[r2SCAN meta-GGA] S diffusion along the Σ9 (221)[1-10] symmetric tilt grain boundary in fcc Cu (remark: this method missed its lab check): segregation energy from its most stable site in bulk Cu (negative if bound) = -0.75 eV
[HSE06 ΔSCF on r2SCAN geometries] β-Si₃N₄, Bi_Si defect, charge +1, atom: N with 2 Si at 1.72 Å and 1 Bi at 2.02 Å, 2.0 Å from the defect (remark: such values missed their lab check; less sure, as charge may have moved towards the hole): core-level N 1s binding-energy shift (relative to the same site in the perfect crystal) = 0.70 eV, core-level N 1s binding-energy shift (relative to the mean over N's sites in the perfect crystal) = 0.81 eV
[transition-state theory on r2SCAN+rVV10] CaF2(111), ligand transfer F* + AlCl(CH3)2 → Cl* + AlF(CH3)2, which hands Cl to a top Ca atom (originally bonded to 7 F), 1.52 nm² cell (remark: this method missed its lab check on barriers; a higher saddle may lie on the way; a lower path may exist; the products lie above the transition state): log10 of the rate constant of crossing the barrier in s⁻¹ (from the adsorbed state, 150 °C) = 1.7, log10 of the rate constant of crossing the barrier in s⁻¹ (from the adsorbed state, 250 °C) = 3.8, log10 of the rate constant of crossing the barrier in s⁻¹ (from the adsorbed state, 350 °C) = 5.2
[PBE0-D3(BJ)] gaseous Y(C5Me5)3: dipole moment = 0.04 D, HOMO energy = -4.67 eV, calculated HOMO-LUMO gap = 3.67 eV, zero-point energy = 1754.3 kJ/mol, standard entropy at 298 K = 922 J/(mol K), harmonic wavenumber of the strongest infrared band = 3036 cm-1
[rev-vdW-DF2//r2SCAN+rVV10] bare Ru(0001) slab, reaction RuO4 → RuO3* + O* at a full inhibitor layer of acetic acid (bound by AcOH → C2H3O2* + ½ H2; 7.6 per nm²), less one molecule per cell,, 1.57 nm² supercell (remark: not checked against measurements): transition-state energy (relative to the separated reactants) = -2.83 eV, shift of the transition-state energy by the inhibitor (inhibited less uninhibited surface, each at its best site) = 1.71 eV, reaction energy (from the separated reactants to the adsorbed products) = -3.19 eV
[HSE06 (relaxed in HSE06)] interstitial fluorine in amorphous InGaZnO₄ quenched at 3 K/ps, fluoride site at q = -1, bond lengths F–Zn 2.01 and 2.44 Å, F–In 2.10 Å, E_F at the CBM, referenced to ½F₂ (remark: a learned potential made the glass; not checked against measurements; one site in one model): formation energy (charge -1) = -3.14 eV
[r2SCAN meta-GGA] silicon at the commensurate interface between Cu(111) and the Ta-terminated (0001) surface of trigonal Ta₂N, one impurity atom per 0.72 nm², near-coincidence match of 13:9 surface cells, in-plane rotation 13.9°, misfit accommodated by straining Ta₂N -1.2% and -1.2% (remark: not checked against measurements; an idealized interface, with no sites tried inside the Ta2N; the conductor would break within itself first): free-surface segregation energy from a substitutional site in bulk Cu (negative if bound) (solute on the Cu fracture surface) = -0.42 eV
[DD-PBE0 on HSE06 geometries] α-Al₂O₃ in R3̄c, #167, Cuᵢ defect, charge +3, spin 1, about S6 symmetry, nucleus: Al with 6 O at 1.80 to 1.98 Å, 2.28 Å from the atom with the most spin, mean of 2 alike: quadrupole coupling eQVzz/h of ²⁷Al = -0.69 MHz, net spin on the atom (in its Voronoi cell) = -0.007 electrons
[ωB97M-V//ωB97X-D3(BJ)] gas-phase electron-impact dissociative ionization e + TiCl₄(PH₃) → TiCl₃(PH₃)⁺ + Cl + 2e (remark: not checked against measurements): thermochemical threshold energy at 0 K = 10.76 eV
[r2SCAN-D4//ωB97X-D3(BJ)] the gas-phase dissociative ionization e⁻ + Zr(GeH3)Cl3 → ZrCl3 + GeH3⁺ + 2 e⁻ (remark: not checked against measurements): thermochemical threshold energy at 0 K = 10.43 eV
[harmonic transition-state theory on r2SCAN+rVV10//rev-vdW-DF2] scission of surface-bound CHCHCC into surface-bound C₂H₂ and C2 on Mo(110) (remark: the same calculation in rev-vdW-DF2 missed its lab check on barriers): log10 of the forward rate constant in s⁻¹ (200 °C) = 10.7, log10 of the forward rate constant in s⁻¹ (300 °C) = 11.1, log10 of the forward rate constant in s⁻¹ (400 °C) = 11.4, log10 of the backward rate constant in s⁻¹ (300 °C, per site at unit coverages) = -0.1
[PBE0-D3(BJ)//ωB97X-D3(BJ)] gas-phase dissociative electron attachment e⁻ + Al(iPr)Cl → AlCl + iPr⁻ (remark: not checked against measurements): thermochemical threshold energy at 0 K = 1.53 eV
[LDA on r2SCAN+rVV10 geometries] free-standing wurtzite (P6_3mc) AlN(0001) slab with 3 cation layers, bare, faces named by its polarization as cut (remark: not checked against measurements; the film left that phase as it relaxed, and what it became depends on the search): excess energy per surface area (mean of both faces, relative to the crystal) = 1.862 J/m², energy relative to the bulk wurtzite (P63mc) phase = 645.5 meV per cation, vacuum level at the polarization's positive face minus that at its negative face = 0.00 eV
[r2SCAN+rVV10] Sn(NMe2)4 adsorbed on W(110), with half a layer of O in threefold hollows (2×1), molecular adsorbate, areal density 0.88 nm⁻² (remark: at best metastable, as a reacted form is lower in r2SCAN+rVV10): deformation energy of the surface = 0.62 eV, deformation energy of the adsorbate = 1.19 eV, interaction energy of the deformed adsorbate and surface = -4.42 eV, nonlocal dispersion term of the adsorption energy = -1.34 eV
[r2SCAN+rVV10] initially bare Rh(111), after adsorbing 4.0 H per nm², 0.75 nm² cell (remark: from a provisional projection; r2SCAN+rVV10's magnetism here may be an artefact): mean ICOHP of the intact back bonds to Rh before the modification (surface Rh bonded to 1 H of the added atoms) = -1.27 eV, mean ICOHP of the intact back bonds to Rh after the modification (surface Rh bonded to 1 H of the added atoms) = -1.21 eV
[ωB97X-D3(BJ)] OsO₄ + SiH₄ → OsO₂(SiH₃O)(OH) addition transition state in the gas phase, on the singlet potential energy surface: magnitude of the imaginary frequency = 891 cm-1, Os-Si distance (additional bond between the two reactants) = 3.52 Å, Os-Si Mayer bond order (additional bond between the two reactants) = 0.14, total Hirshfeld charge on the first reactant's atoms = -0.05 e
[r2SCAN+rVV10] SiO₂ (amorphous, low density), one CH4 molecule, most favorable site in one cell, center to nearest glass atom 3.2 Å before insertion, shortest contact after insertion 2.68 Å for H–O (remark: not checked against measurements; the glass is a bond-switching model): solution energy (from the free gas, negative if bound) = -0.30 eV, zero-point correction to the solution energy = 0.05 eV
[r2SCAN meta-GGA] non-crystalline In-Zn oxide of metal composition In:Zn = 5:1, 13 O atoms (those within 4 Å of the defect) at an O vacancy (charge 0; the missing O was bonded to 3 In; nearest metals In at 1.9 Å, In at 2.5 Å, In at 2.5 Å, In at 3.1 Å and In at 3.3 Å) (remark: not checked against measurements; a learned potential made the glass; it may ionize in a larger cell): mean initial-state O 1s binding-energy shift (relative to the same atoms without the defect) = 0.06 eV
[ωB97M-V//ωB97X-D3(BJ)] gas-phase dissociation Te(SiMe3)2⁺ → Te(SiMe3)⁺ + SiMe3 (remark: not checked against measurements): dissociation energy at 0 K = 3.61 eV
[r2SCAN on r2SCAN+rVV10 geometries] bare monoclinic-phase HfO₂ (1̄11) substrate, C atom (bonded to 4 F) of intact adsorbed CF4, coverage = 0.76/nm2: Bader charge of C (ground state) = 2.62 e
[ωB97X-D3(BJ)] gaseous Ni(C2Me2)(CO)3⁺, doublet, cation of: (2-butyne)tricarbonylnickel: lowest Hirshfeld spin population on one carbonyl ligand = 0.00, highest Hirshfeld spin population on one carbonyl ligand = 0.03
[RPBE on r2SCAN geometries] Ir in Fm-3m, Co on Ir's site: magnetic moment of Co = 1.28 μB
[ωB97M-V/C-PCM//B3LYP-D4] hydrolytic cleavage in water of the silicon–chlorine bond on a halogen-etched silicon surface modeled as a Si(SiH₃)₃–Cl cluster, neat H₂O, associative path, 3 added explicit H₂O (remark: this method missed its lab check): Gibbs energy of the reactant complex relative to the separated reactants (25 °C) = 22.6 kJ/mol, Gibbs energy of the intermediate relative to the separated reactants (adduct, 25 °C) = 18.5 kJ/mol, Gibbs energy of the second transition state relative to the separated reactants (Si-Cl breaks and H transfer, 25 °C) = 28.9 kJ/mol, Gibbs energy of the product complex relative to the separated reactants (25 °C) = 16.0 kJ/mol
[r2SCAN+rVV10//rev-vdW-DF2] H atom transfer from adsorbed SiHCl to the Si-terminated TaSi₂(101̄2) surface, leaving SiCl* (remark: the same calculation in rev-vdW-DF2 missed its lab check): activation barrier from the adsorbed reactant = 0.02 eV
[ωB97M-V/SMD//B3LYP-D4] third intermediate in the aqueous cleavage of the Si-N bond of Si(NHSiH3)2F-NHSiH3 (a cluster model of silicon nitride) by acid hydrolysis with H3O⁺, 3 further explicit waters, etchant at 1 mol/L, associative path; at this point: adduct: Si-N Wiberg bond order (bond to the leaving group) = 0.44, intrinsic atomic orbital charge on the central Si = 1.81 e, intrinsic atomic orbital charge on the leaving N = -0.94 e, Si-O Wiberg bond order (new bond) = 0.74
[harmonic transition-state theory on RPBE//rev-vdW-DF2] reaction C2* → 2 C* on Co/Si-terminated CoSi(100) precovered with 15.4 Si per nm², surface cell area 1.17 nm² (remark: the surface itself rearranges; the layer rearranges into a higher form than its reference, and a lower one may exist): log10 of the forward rate constant in s⁻¹ (200 °C) = 2.0, log10 of the forward rate constant in s⁻¹ (300 °C) = 3.9, log10 of the forward rate constant in s⁻¹ (400 °C) = 5.3, log10 of the backward rate constant in s⁻¹ (300 °C, per site at unit coverages) = -1.4
[DFT-LDA] Al-doped monoclinic HfO₂ (P21/c) with Al on 6.25% of cation sites and charge-compensating vacancies on 1.56% of O sites, in-plane cell vectors of the polar phase's (001) plane scaled by +2% biaxial strain, own orientation of lowest energy, one special quasi-random Hf₃₀Al₂O₆₃ cell (remark: not checked against measurements): shortest edge of the pseudocubic cell = 5.057 Å, middle edge of the pseudocubic cell = 5.058 Å, longest edge of the pseudocubic cell = 5.270 Å
[ωB97X-D3(BJ)] gaseous Ru(allyl)I(CO)2⁺, doublet, cation of: (allyl)dicarbonyliodoruthenium: zero-point energy = 2.451 eV
[PBE0-D3(BJ)//ωB97X-D3(BJ)] gas-phase dissociative electron attachment e⁻ + GaMe(OMe)2 → Ga(OMe)2 + CH3⁻ (remark: not checked against measurements): thermochemical threshold energy at 0 K = 3.20 eV
[ωB97X-D3(BJ)] gaseous SiHF2Cl⁺, doublet, cation of: chlorodifluorosilane: zero-point energy = 0.430 eV, lowest harmonic wavenumber = 85 cm-1, highest harmonic wavenumber = 2416 cm-1
[LAK on r2SCAN geometries] non-crystalline In–Ga–Zn oxide with [In]:[Ga]:[Zn] = 2:1:1, In atom (bonded to 6 O; 3.98 Å from the defect) at interstitial H (charge -1; as H on metal; nearest metals In at 1.9 Å, In at 1.9 Å, In at 2.9 Å, Zn at 3.3 Å and Ga at 3.4 Å) (remark: such values missed their lab check, which had only other elements; a learned potential made the glass; usually not the lowest form at this charge): quadrupole coupling C_Q of ¹¹⁵In = 169 MHz
[optB88-vdW on rev-vdW-DF2 geometries] unmodified silver (111), ordered monolayer of the carboxylic acid C19H38O2 (R-COOH → RCOO* + ½ H2, R = octadecyl), 3.97 molecules per square nanometre, with 2 in the computational cell (remark: not checked against measurements): reaction energy per molecule (from the uncoated surface and the gas, negative if favourable) = -2.44 eV